reaction Ru(PhEt)(chd)* → Ru(cyclo[CH2CHCHCHCHCH])(PhEt)* + H* on Ru(0001) precovered with 1.3 PhEt per nm², 1.59 nm² cell, PhEt: ethylbenzene, chd: 1,3-cyclohexadiene; harmonic transition-state theory on r2SCAN+rVV10//rev-vdW-DF2 (remark: the same calculation in rev-vdW-DF2 missed its lab check on clean surfaces' barriers; any barrier to entering the layer is left out; may be too fast, as any rise to the separated fragments isn't counted); common logarithm of the reaction probability per surface collision from the gas phase at 300 °C, layer blocking not included: 0.0
TaN(001)–amorphous HfO2–TaN(001) junction with O added at an areal density of 4.8 nm⁻², Ta atom (bonded to 3 O at 2.04 to 2.09 Å and 5 N at 2.09 to 2.52 Å; 0.5 Å outside the electrode's outer plane) in a stack; PBEsol ΔSCF on r2SCAN geometries (remark: atoms' shifts narrowly missed their lab check; one small model of the interface; the stack has a lower, rebuilt form); Ta 4f binding-energy shift from gaseous TaF5 (Fermi-level reference for the solid, vacuum-level reference for the gas): -10.39 eV; Ta 4f CLS vs. mean BE inside the electrode: 1.00 eV; Ta 4f BE shift due to initial-state effects, relative to the average BE inside the electrode: 0.81 eV; final-state (screening) contribution to the Ta 4f binding-energy shift, referenced to the electrode-interior average: 0.19 eV
clean C54-TiSi2(001), surface Ti atom (bonded to 8 Si, and to S of the adsorbate; level with the adsorbate-free surface's top heavy atom) beside intact adsorbed BuSH, θ = 0.64 nm⁻²; r2SCAN ΔSCF on r2SCAN+rVV10 geometries (remark: its lab check passed, but had no case like this; the thin slab distorts; the surface is metastable, as it has a lower form; its calibration, in a metal, may not carry over); Ti 2p3/2 XPS peak position on a Fermi-referenced binding-energy scale calibrated with one measured line: 453.86 eV
fluorine interstitial impurity at the Σ75 asymmetric boundary in bcc molybdenum ((3 -4 0)/(2 -11 10), 52.2° misorientation), site at rank 2 of 129 in descending stability according to a machine-learned interatomic potential, solute atoms per area 0.67 nm⁻²; RPBE (remark: not checked against measurements); energy change on moving the solute from its most stable site in bulk Mo to this site (negative if bound): -2.78 eV
Ir self-diffusion along the coincidence interface of Ir(111) with N-terminated WC-type TaN(0001), lattices matched 16:13 by surface cells, in-plane rotation 13.9°, TaN lattice strained to fit by 2.7% and 2.7%; r2SCAN (remark: this method missed its lab check; an idealized interface); Em(V_Ir) along [-101]: 1.77 eV; Em(V_Ir) along [1-21]: 1.77 eV; diffusion barrier of the Ir self-interstitial along [-101]: 1.94 eV; diffusion barrier of the Ir self-interstitial along [1-21]: 1.94 eV
beta-silicon nitride, titanium interstitial (Ti_i), charge +2, spin 1, about S6 symmetry, nucleus: N with 3 Si at 1.70 to 1.73 Å, 4.47 Å from the atom with the most spin, mean of 6 alike; r2SCAN on HSE06 geometries (remark: in a test radical the isotropic part was over 25% off the all-electron value); isotropic part of the nitrogen-14 hyperfine tensor: 0.41 MHz; nitrogen-14 anisotropic hyperfine parameter (A∥ − a)/2: 0.11 MHz
TiN(111)/orthorhombic Hf0.5Zr0.5O2/TiN(111) stack, model's 4 Zr atoms bonded to six O in the orthorhombic Hf0.5Zr0.5O2 in a stack; PBEsol on r2SCAN geometries (remark: atoms' shifts narrowly missed their lab check; one small model of the interface; the stack's own moments are left out; the shift's zero is unsure by a few tenths of an eV); mean initial-state Zr 3d binding-energy shift (relative to the mean line 3 to 5.5 Å from the metal in the orthorhombic Hf0.5Zr0.5O2): -0.80 eV; lowest initial-state Zr 3d binding-energy shift (relative to the mean line 3 to 5.5 Å from the metal in the orthorhombic Hf0.5Zr0.5O2): -1.05 eV; highest initial-state Zr 3d binding-energy shift (relative to the mean line 3 to 5.5 Å from the metal in the orthorhombic Hf0.5Zr0.5O2): -0.26 eV
the gas-phase dissociation In(EtCp)Me → In(EtCp) + CH3; B2GP-PLYP-D3(BJ)//ωB97X-D3(BJ) (remark: not checked against measurements); bond dissociation energy (BDE) at 0 K: 0.14 eV